HSE06+rVV10 on r2SCAN+rVV10 geometries gives one Pt adatom on free-standing monolayer 1H-MoS2 with one Mo replaced by Nb (remark: the same calculation in r2SCAN+rVV10 missed its lab check) an adsorption energy at the most stable site, relative to the isolated atom (positive = bound) of 3.37 eV, an energy of the transition state for crossing the sheet, with the free atom as zero of 0.20 eV, a ΔE at the most stable site, relative to an adatom on the defect-free sheet of -0.49 eV and an energy at the top of the pass-through path measured from the adatom state on the pristine monolayer of 3.08 eV.
rev-vdW-DF2 on r2SCAN+rVV10 geometries predicts that one Pb atom on free-standing monolayer 1H-MoSe2 with a vacancy of one Mo and all its six Se neighbours (remark: the same calculation in r2SCAN+rVV10 missed its lab check; the empty opening is metastable) has an adsorption energy at the most stable site, relative to the isolated atom (positive = bound) of 6.25 eV.
r2SCAN gives the B_i-C_i defect pair in Cu in Fm-3m (separated by 3.87 Å, 1 host atom adjacent to both, 6 Cu around B, 6 Cu around C, 108-site supercell) (remark: not checked against measurements; the lone B has another site of nearly the same energy) a binding energy of the complex (positive if association is favoured) of 0.135 eV.
r2SCAN+rVV10 predicts that single tin adatom on suspended monolayer SnS2 (1T polytype) without defects (remark: this method missed its lab check; may not be converged) has an adsorption energy at the most stable site, relative to the isolated atom (positive = bound) of 2.35 eV and a lowest-energy-site energy with respect to bulk tin of 1.04 eV.
RPBE on rescaled r2SCAN geometries gives an interstitial oxygen atom paired with a substitutional phosphorus atom on the aluminum site in Al in Fm-3m (108-site supercell, pair distance 2.70 Å, no shared host neighbors, O coordinated to 3 Al) (remark: not checked against measurements; takes r2SCAN's k-mesh correction, which is too large for this functional) a binding energy of the complex (positive if association is favoured) of -0.170 eV.
rev-vdW-DF2 on r2SCAN+rVV10 geometries gives single Cr atom on freestanding 1T-PtSe2 monolayer with one Se vacancy in the top Se layer (remark: the same calculation in r2SCAN+rVV10 missed its lab check; a lower state that displaces an atom of the sheet isn't counted) an adsorption energy at the most stable site, relative to the isolated atom (positive = bound) of 3.49 eV and a ΔE at the most stable site, relative to an adatom on the defect-free sheet of -1.85 eV.
r2SCAN+rVV10 predicts that one Zn atom on an ideal, vacancy-free hexagonal bilayer SiO2 film (free-standing) (remark: this method missed its lab check) has an adsorption energy at the most stable site, relative to the isolated atom (positive = bound) of 0.12 eV, an energy of the transition state for crossing the sheet, with the free atom as zero of 0.84 eV, a lowest-energy-site energy with respect to bulk zinc of 1.57 eV and a saddle-point energy for Zn permeation through the sheet, relative to bulk Zn of 2.52 eV.
HSE06+rVV10 on r2SCAN+rVV10 geometries predicts that one Pt atom on free-standing monolayer h-BN with a four-atom hole (one N and its three neighbours) whose 6 rim atoms each carry one H (remark: the same calculation in r2SCAN+rVV10 missed its lab check) has an adsorption energy at the most stable site, relative to the isolated atom (positive = bound) of 1.73 eV, an energy of the transition state for crossing the sheet, with the free atom as zero of -0.49 eV, a ΔE at the most stable site, relative to an adatom on the defect-free sheet of -0.18 eV and an energy at the top of the pass-through path measured from the adatom state on the pristine monolayer of 1.06 eV.